Simulation summary

With HSE, we obtain for the (001) face of tetragonal As₂LaO₈Y in I-4 (top layer 2 O, then LaAs, from the bulk band edges) a VBM depth below vacuum of 8.08 eV.

With HSE, we obtain for the (01-12) surface of ScIn(BO3)2 in R-3 (ending in half a plane of O over half a plane of B2O2, half a plane of O and ScIn, from the bulk band edges) a VBM depth below vacuum of 9.06 eV.

With HSE, we obtain for the (311) face of half-Heusler ErPtSb (top layer Pt, then Sb, from the bulk band edges) (remark: 4f levels left out) a VBM depth below vacuum of 4.45 eV.

With r²SCAN, we obtain for the (103) face of tetragonal SZr in I4₁md (top layer S, then SZr, from the bulk band edges) a VBM depth below vacuum of 3.82 eV.

Calculations on the (001) face of monoclinic Mg₃O₈Ta₂ in C2/c (top layer a half layer of Mg, then 2 O, from the bulk band edges) with r²SCAN yield a VBM depth below vacuum of 7.63 eV.

With HSE, we obtain for the (001) face of orthorhombic Ba₄SSe₂Te in Imma (top layer Ba₂TeSe, then Ba₂SeS, from the bulk band edges) a VBM depth below vacuum of 5.11 eV.

With r²SCAN, we obtain for the (01-1) face of triclinic BaO₇S₂ in P-1 (top layer O, then S and 2 O, from the bulk band edges) a VBM depth below vacuum of 8.82 eV.

With r²SCAN, we obtain for the (100) surface of TiGe2O6 in C2/c (ending in 2 O over Ge, from the bulk band edges) a VBM depth below vacuum of 8.34 eV.

Calculations on the (01-18) face of spherocobaltite (CCoO₃) (top layer O, then CoCO, from the bulk band edges) with r2SCAN+U yield a VBM depth below vacuum of 6.90 eV.

With HSE, we obtain for the (101) face of beta-F₃Y (top layer F, then F, from the bulk band edges) a VBM depth below vacuum of 10.85 eV.

Calculations on the (001) face of monoclinic CoO₆P₂ in C2/c (top layer 2 O, then O and P, from the bulk band edges) with HSE yield a VBM depth below vacuum of 9.37 eV.

Calculations on the (010) surface of BaSnS2 in P21/c (ending in BaS over Sn, from the bulk band edges) with r2SCAN+rVV10 yield a VBM depth below vacuum of 3.93 eV.

With HSE, we obtain for the (111) face of monoclinic CoMg₅O₆ in C2/m (top layer Mg₂O₂, then MgCoO₂, from the bulk band edges) a VBM depth below vacuum of 5.15 eV.

Calculations on the (110) face of cubic Cs₃O₃Sb in P2₁3 (top layer O, then CsO₂, from the bulk band edges) with r2SCAN+rVV10 yield a VBM depth below vacuum of 4.06 eV.

Calculations on the (001) face of orthorhombic C₆H₂Cl₄InN₂S₄ in Cmcm (top layer 0.5 Cl (out of S₂Cl), then a half layer of InCl₂, N, S₂Cl₀.₅ (out of S₂Cl), 2 C, C₂H₂, 2 C and S₂Cl, from the bulk band edges) with HSE yield a VBM depth below vacuum of 6.85 eV.

Calculations on the (22-1) face of β-P₄Ru (top layer 2 P, then Ru₃P₈, from the bulk band edges) with r²SCAN yield a VBM depth below vacuum of 5.36 eV.